In3GaAl2P6 (P3m1) | TASK | reciprocal of the direction-averaged inverse hole effective mass 0.381 m0
ZrO₂ (C2/m), in the SnO₂ lattice | r2SCAN | mean nearest-neighbour (NN) spacing 2.038 Å | average distance from the Zr site to its 6 nearest neighbors 2.076 Å